r2SCAN+rVV10 gives Ba6Ge2ON [Fm-3m] an interband ε2 at 3 eV of 8.7 and an interband ε2 at 5 eV of 4.4.
r2SCAN gives Sr3Ag4Al2 [#12] a bare intraband plasma frequency ħω_p of 3.19 eV, a minimum Drude plasma frequency over polarization directions of 2.43 eV, a lowest volume plasmon energy Ep of 8.53 eV, a plasmonic quality factor −ε1/ε2 at 633 nm of 0.60, a solar absorptance of an opaque sample of 34 % and a light transmittance τv of a 10 nm layer of 32 %.